Compound	Theory	Remark	Inverse interface capacitance with relaxed ions [m²/F]	Added equivalent oxide thickness with relaxed ions [Å]
Pnma LaYO3(100) on Im-3m Fe(100)	r2SCAN+rVV10	an idealized interface; this method failed its lab check	-0.2	-0.1
TiAl(101) (P4/mmm) with a HfO2(110) (Fm-3m) (distorted by relaxation) overlayer, which rearranged	r2SCAN+rVV10	it rests on a soft mode; an idealized interface; this method failed its lab check	1.4	0.5
Ir(100) (Fm-3m) with a ZnGa2O4(100) (Fd-3m) overlayer	r2SCAN+rVV10	an idealized interface; this method failed its lab check	0.2	0.1
RuAl(100) (Pm-3m) with an AlN(10-10) (P63mc) overlayer	r2SCAN+rVV10	an idealized interface; this method failed its lab check	-1.5	-0.5